Compound	Case	Method	Magnetic moment within the Mo's atomic spheres (at 167.36 fs) [μB]	Magnetic moment within the Mo's atomic spheres (at 209.36 fs) [μB]	Magnetic moment within the Mo's atomic spheres (at 269.36 fs) [μB]
pristine Mo(100)	recoil ejection of Mo from the surface, E_recoil = 6.766 eV, directed along the outward normal, on the topmost Mo (9 Mo–Mo bonds to the slab), A_cell = 0.79 nm², T = 0 K, single run	r²SCAN molecular dynamics	4.50	4.54	4.56